First-principles data

r²SCAN gives Sr2Rh6P5 [I4/mmm] a ħω_p of 3.61 eV, a root mean square (RMS) electron velocity on the Fermi surface of 4.73 ×10⁵ m/s, a resistivity–mean free path product (ρλ) of 18.7 ×10⁻¹⁶ Ω m², a plasma frequency along the direction where it is lowest of 2.60 eV, a largest principal value of ω_p of 4.02 eV and a ρλ product along the best axis of 15.4 ×10⁻¹⁶ Ω m².